Computed values

* gas-phase dissociative electron attachment e⁻ + PMe2(NEtMe) → PMe2 + NEtMe⁻: ωB97M-V//ωB97X-D3(BJ) (remark: not checked against measurements) thermochemical threshold at 0 K 2.40 eV
* freestanding (0001)-oriented film of wurtzite GaN (P63mc, 6 cation layers thick), (2×2) surface cell of 35 Å², Cl⁻ added to the positive face and H⁺ to the negative face, 1 of each: PBEsol on r2SCAN+rVV10 geometries (remark: not checked against measurements; unsure, as the film's gap is nearly or fully closed in r2SCAN+rVV10; without spin, though a triplet is lower in r2SCAN+rVV10; it may have no barrier to the lower form; sensitive to the arrangement of H; only metastable) vacuum level of the positively polarized surface relative to the negatively polarized surface -0.73 eV
* Si vacancy near the Si(001)/pseudomorphic Ge interface, 2.1 Å into the Si from interface 1, at a site bonded to 4 Si: HISS (remark: one site in one model; one charge is only metastable; the defect moves or rebonds away from this site; a nearby site is lower; the same calculation in HSE06 missed its lab check) (-1/-2) charge transition level above the Ge VBM 0.47 eV
* 4H-SiC (P63mc), Ag on Si's site, 4H polytype, charge +1, spin 1, on the hexagonal site of Si, about C1 symmetry, nucleus: Ag with 4 C at 2.12 to 2.15 Å, part of the defect, 2.14 Å from the atom with the most spin: r2SCAN on HSE06 geometries spin-up minus spin-down electron count in the atom's Voronoi cell 0.292 electrons
* anatase TiO$_{2}$, vanadium atom occupying a Ti lattice site, charge +2, spin 1/2, about C1 symmetry, nucleus: Ti with 6 O at 1.84 to 2.07 Å, 2.07 Å from the atom with the most spin: r2SCAN on HSE06 geometries (remark: hardly checked against measurements for such a metal; a lower, rearranged state exists; in a test radical the isotropic part was over 25% off the all-electron value) isotropic part of the ⁴⁷Ti hyperfine tensor 4.81 MHz, dipolar hyperfine constant T for ⁴⁷Ti (A∥ = a$_{iso}$ + 2T) -0.22 MHz
* crystalline silicon (Fd-3m) with 7.7×10²⁰ cm⁻³ of selenium impurities occupying 1.56% of the lattice sites, periodic dopants in the neutral charge state, lattice vectors of the r2SCAN-relaxed undoped host, spin-orbit effects omitted: HSE06 on r2SCAN geometries (remark: not checked against measurements; its carriers are neither clearly free nor bound) computed gap between occupied and unoccupied bands of the doped supercell at the sampled k-points 0.024 eV
* zircon-type ZrSiO$_{4}$, Y$_{\mathrm{Zr}}$–N$_{\mathrm{O}}$ center, charge 0, spin 1, about Cs symmetry, nucleus: N with 1 Si at 1.78 Å, 1 Zr at 2.26 Å and 1 Y at 2.69 Å, part of the defect and with the most spin: DD-PBE0 on HSE06 geometries isotropic ¹⁴N hfcc 19.3 MHz, axial part b of the ¹⁴N hyperfine interaction (A∥ = a$_{iso}$ + 2b) -21.0 MHz, e²Qq/h (¹⁴N) -5.41 MHz, spin-up minus spin-down electron count in the atom's Voronoi cell 1.701 electrons
* YF$_{2}$(H$_{2}$O)–OY(OH)$_{2}$(H$_{2}$O) in an aqueous environment, prior to attack on the bond marked by the dash: B3LYP-D4/C-PCM d(Y–O) for the bond to the leaving group 2.232 Å
* substitutionally doped 2H-WSe$_{2}$ (P63/mmc, Br on Se, site fraction 6.25%, N_Br = 2.0×10²¹ cm⁻³), layered bulk, neutral dopants in a periodic supercell, undoped r2SCAN+rVV10 lattice parameters, without SOC: r2SCAN on r2SCAN+rVV10 geometries (remark: not checked against measurements) shift of the lowest split CBM level upon doping -0.368 eV, unfolding weight of the lowest-energy CBM sublevel 28 %, dopant-induced shift of the second-lowest CBM sublevel -0.147 eV, spectral weight of the second-lowest sublevel of the split CBM 42 %, ΔE on doping (3rd-lowest sublevel of the split CB edge) -0.081 eV, spectral weight of the third-lowest level of the split bottom of the conduction band 15 %
* the reaction Al(CH3)2Cl* + ZrI4* → Al(CH3)2ClI* + ZrI3* on Al-terminated D023-ZrAl3(110): RPBE//rev-vdW-DF2 (remark: this method puts whole depositions too far uphill) reaction energy at infinite separation of the adsorbed species 0.21 eV
* an adatom of Al on the Se face on free-standing monolayer MoSSe (Janus 2H): hybrid DFT (HSE06) lowest-energy charge state for a mid-gap Fermi level 1 e, most positive stable charge state 1 e, lowest thermodynamically stable charge state 0.00 e
* amorphous indium gallium zinc oxide with an atomic ratio of In:Ga:Zn = 1:1:2, Zn atom (with a share of the trapped electrons; neighbours O at 2.03 and 2.06 Å; H at 1.72 Å; nearest metal Zn at 2.42 Å; 1.52 Å from the defect) at an O vacancy with one H 2.4 Å away (charge -1; as H on metal; the missing O was bonded to 1 In, 1 Ga and 2 Zn; the metals nearest to the vacant site are Zn at 1.5 Å, Zn at 1.6 Å, In at 2.0 Å, Ga at 3.0 Å and Ga at 3.6 Å): LAK on r2SCAN geometries (remark: such values missed their lab check; a learned potential made the glass; it may ionize in a larger cell; metals trap two of the electrons, and in HSE06 such forms are almost never as stable as charge +1; includes a lasting rearrangement of the glass) ⁶⁷Zn NQCC (C_Q) -13.0 MHz, electric field gradient asymmetry parameter 0.46
* OH-terminated amorphous InGaZnO$_{4}$ (6.9 OH nm⁻²), band of the rock of CH3 bonded to C (mixed with the C-C stretch of CH3 bonded to C; the highest in wavenumber of 3 such; one mode per cell) at the reacting site before the step O-SiH2(NHtBu)* + H2O → O-SiH2(OH)* + tBuNH2 (earlier: SiH2(NHtBu)2 binds at O-H and loses NHtBu as tBuNH2), 1.2 nm² surface cell: rev-vdW-DF2 (remark: such values missed their lab check in r2SCAN+rVV10; one small patch, and a learned potential made the glass) vibrational frequency in the harmonic approximation 1187 cm^-1
* the reaction SiHCl3* → SiHCl2* + Cl* on Si-terminated NbSi2(10-12) precovered with 16.9 Nb per nm², 1.53 nm² cell: rev-vdW-DF2 (remark: this method missed its lab check on clean surfaces' barriers; the surface itself rearranges; counts from the reactant's rearranged layer; the layer is metastable; the path may rise further; only an estimate, as no saddle converged; a reactant or product has no intact minimum) apparent activation energy relative to the gas-phase reactant -0.73 eV
* loss of one H atom from adsorbed SiH$_{2}$OH to the Ru(10$\bar{1}$1) surface, leaving SiHOH* and H*: harmonic transition-state theory on RPBE//rev-vdW-DF2 log10 of the forward rate coefficient in s⁻¹ at 200 °C 12.8, log10 of the forward rate coefficient in s⁻¹ at 300 °C 12.8, log10 of the forward rate coefficient in s⁻¹ at 400 °C 12.8, log10 of the reverse rate constant in s⁻¹ at 300 °C, per site at unit coverages 10.4
* hydroxylated α-Al$_{2}$O$_{3}$(0001) slab bearing 15.3 bridging OH per square nanometer of surface, band of the bend of CH bonded to two C (the 6th highest in wavenumber of 9 such; one mode per cell) at the reacting site after the step O-H* + SiPh(OMe)3 → O-SiPh(OMe)2* + MeOH, 1.4 nm² surface cell: r2SCAN+rVV10 (remark: such values missed their lab check in r2SCAN+rVV10; the product may have lower forms) vibrational frequency in the harmonic approximation 934 cm^-1, harmonic freq. (deuterated, H → D) 770 cm^-1
* Li-doped wurtzite ZnO with 4.17% cation substitution and compensating O vacancies on 2.08% of O sites, fully relaxed, single Zn$_{46}$Li$_{2}$O$_{47}$ SQS: hybrid DFT (HSE06) (remark: not checked against measurements) unit-cell edge length a 3.255 Å, c lattice parameter 5.219 Å
* amorphous In-Zn oxide (In:Zn = 1:5), O atom (bonded to 4 Zn; 2.78 Å from the defect) at an O vacancy (charge 0; the missing O was bonded to 1 In and 3 Zn; nearest metals Zn at 1.6 Å, Zn at 2.1 Å, Zn at 2.3 Å, In at 2.6 Å and Zn at 3.3 Å): DFT (r2SCAN) (remark: such values missed their lab check; a learned potential made the glass) ¹⁷O QCC (C_Q) 2.13 MHz, electric field gradient asymmetry parameter 0.83
* clean Si(111)-2×2, adatom reconstruction, reaction SiCl4(g) → SiCl3* + Cl* (dissociative adsorption; SiCl3 goes to the Si rest atom and Cl to the Si adatom) at an adatom and the nearest rest atom (bare Si and bare Si), cell area 1.54 nm²: rev-vdW-DF2//r2SCAN+rVV10 (remark: r2SCAN+rVV10 missed its lab check on barriers; the saddle may be that of another motion) E$_{a}$ (largest rise from a local minimum to a saddle point) 0.28 eV, transition-state energy relative to the separated reactants -0.26 eV, reverse barrier, largest rise from a minimum to a saddle 2.02 eV, effective activation barrier E$_{eff}$ (maximum height of any state above any preceding state) 0.28 eV
* the reaction AlH(CH3)2* → Al(CH3)2* + H* on Al/Co-terminated CoAl(110) precovered with 14.3 Al per nm², 0.91 nm² cell: optB88-vdW//rev-vdW-DF2 (remark: the same calculation in rev-vdW-DF2 missed its lab check on clean surfaces' barriers) apparent activation energy relative to the gas-phase reactant -1.59 eV, ΔΔE_TS (covered − clean, each vs. gas phase) 0.85 eV
* MeCpH adsorbed on Si-terminated ZrSi2(021) (axes c < a < b), MeCpH: 1-methylcyclopentadiene: detailed balance with unit sticking on rev-vdW-DF2 (remark: this method missed its lab check on binding energies) common logarithm of the desorption rate coefficient k$_{des}$ in s⁻¹ at 200 °C 3.3, common logarithm of the desorption rate coefficient k$_{des}$ in s⁻¹ at 300 °C 6.0, common logarithm of the desorption rate coefficient k$_{des}$ in s⁻¹ at 400 °C 7.8
* titanium silicide Ti$_{5}$Si$_{3}$ (P6$_{3}$/mcm, No. 193), V_Si–H complex, H coordinated by 3 Ti: r2SCAN+rVV10 on rescaled r2SCAN geometries (remark: not checked against measurements) binding energy of interstitial hydrogen to the vacancy excluding ZPE (positive for attraction) 0.40 eV, H–vacancy binding energy (relative to interstitial H, positive for attraction, with r2SCAN ZPE correction) 0.34 eV
* rutile SnO2 (P42/mnm), Nb on Sn's site next to a vacancy of Sn, charge -2, spin 1/2, about C1 symmetry, nucleus: Sn with 6 O at 2.04 to 2.08 Å, 3.98 Å from the atom with the most spin: DD-PBE0 on HSE06 geometries (remark: the isotropic part lacks core polarization) a$_{iso}$(¹¹⁹Sn) 20.5 MHz, axial component b of the tin-119 hyperfine tensor (A∥ = A$_{iso}$ + 2b) -0.33 MHz
* gaseous C2F6, name: hexafluoroethane: G0W0@ωB97X-D3(BJ)//ωB97X-D3(BJ) (remark: not checked against measurements) IE of occupied level 7, numbered from the top with degenerate levels merged 21.0 eV, IE of occupied level 8, numbered from the top with degenerate levels merged 21.8 eV, IE of occupied level 9, numbered from the top with degenerate levels merged 22.3 eV, IE of occupied level 10, numbered from the top with degenerate levels merged 23.9 eV, IE of occupied level 11, numbered from the top with degenerate levels merged 26.5 eV, IE of occupied level 12, numbered from the top with degenerate levels merged 39.5 eV
* monoclinic ZrO$_{2}$, Sc$_{\mathrm{Zr}}$–Ga$_{\mathrm{Zr}}$ center, charge -1, spin 1/2, about C1 symmetry, nucleus: Zr with 7 O at 2.05 to 2.28 Å, 2.28 Å from the atom with the most spin: DD-PBE0 on HSE06 geometries (remark: this charge is never the stable one; the isotropic part is numerically unsure by about 3 MHz; the isotropic part lacks core polarization) ⁹¹Zr isotropic hyperfine coupling constant 9.37 MHz
* amorphous In-Ga mixed oxide with a molar In-to-Ga ratio of 1:1, In atom (bonded to 5 O; 3.57 Å from the defect) at an O vacancy (charge 0; the missing O was bonded to 1 In and 2 Ga; nearest metals Ga at 1.4 Å, In at 1.9 Å, Ga at 2.2 Å, In at 3.6 Å and Ga at 3.7 Å): DFT (r2SCAN) (remark: such values missed their lab check, which had only other elements; a learned potential made the glass) ¹¹⁵In NMR quadrupolar coupling parameter C_Q -251 MHz, electric field gradient asymmetry parameter 0.60
* charge-compensated Sc-doped tetragonal ZrO$_{2}$ (P42/nmc) with Sc on 12.5% of cation sites and vacancies on 3.12% of O sites, lattice-matched to the polar phase's (001) plane under 0% biaxial strain, own minimum-energy orientation, cation disorder from a single Zr$_{28}$Sc$_{4}$O$_{62}$ SQS: DFT (r2SCAN) (remark: not checked against measurements) orientationally averaged ε$_{∞}$ 4.94
* TiN(111), with a full layer of O in the places of the next N, and H on one O in three, band of the Si-O stretch of O bonded to Si and three Ti (mixed with the symmetric Ti-O stretch of O bonded to Si and three Ti; one mode per cell) at the reacting site after the step O-H* + SiMe3(NMe2) → O-SiMe3* + HNMe2, 0.9 nm² cell: rev-vdW-DF2 (remark: not checked against measurements; an idealized termination; the product may have lower forms) surface-normal component of the infrared intensity per cell 98 km/mol
* oxygen vacancy in amorphous In–Ga–Zn–O (In:Ga:Zn = 10:1:1), 177-atom cell, configuration 1: DD-PBE0 + transition-state theory with r2SCAN prefactors (remark: a learned potential made the glass; not checked against measurements; a lower path may be missing) log10 diffusion coefficient (cm²/s) of the defect with charge +2 at T = 100 °C -24.2, log10 diffusion coefficient (cm²/s) of the defect with charge +2 at T = 200 °C -19.1, log10 diffusion coefficient (cm²/s) of the defect with charge +2 at T = 300 °C -15.8, log10 diffusion coefficient (cm²/s) of the defect with charge +2 at T = 400 °C -13.5
* ordered GeSe$_{0.75}$S$_{0.25}$ (P$\bar{1}$, No. 2), Sb$_{\mathrm{Se}}$, ordered alloy, Wyckoff position 2i, coordinated by 3 Ge at an average distance of 2.57 Å: hybrid DFT (HSE06) (remark: may be too deep; not checked against measurements) (0/-1) thermodynamic transition level above the valence band edge 0.36 eV, (0/-1) thermodynamic transition level below the conduction band edge 1.10 eV
* In–O bond cleavage in In(OH)F(H$_{2}$O)-OIn(OH)$_{2}$(H$_{2}$O) (a cluster model of In$_{2}$O$_{3}$) by HCl in aqueous solution, 3 additional explicit water molecules, 1 M preassociated etchant, incoming ligand binds to the metal first: ωB97M-V/C-PCM//B3LYP-D4 (remark: this method missed its lab check; the metal has fewer neighbors than in many solids, so may react far more easily than its film; the metal may hold too few waters; ωB97M-V's barriers on metals are below measured ones; forms with a further bridge, which can be much lower, were left out) activation free energy at 25 °C (largest rise from the reactants or any earlier minimum) 44.1 kJ/mol, log10 of the pseudo-first-order Eyring rate constant per bond in s⁻¹ at 25 °C and 1 mol/L preassociated etchant 5.1
* surface step SiCl$_{3}$N(C(CH$_{3}$)(NCH$_{3}$))(CH$_{3}$)* → SiCl$_{2}$N(C(CH$_{3}$)(NCH$_{3}$))(CH$_{3}$)* + Cl* on the Ni/Si-terminated NiSi(010) surface (axes b < a < c): harmonic transition-state theory on r2SCAN+rVV10//rev-vdW-DF2 (remark: the same calculation in rev-vdW-DF2 missed its lab check on barriers; a lower, chelated state may have been missed; the saddle is mainly another motion than the bond's breaking) log10 of the forward rate coefficient in s⁻¹ at 200 °C 5.7, log10 of the forward rate coefficient in s⁻¹ at 300 °C 6.9, log10 of the forward rate coefficient in s⁻¹ at 400 °C 7.8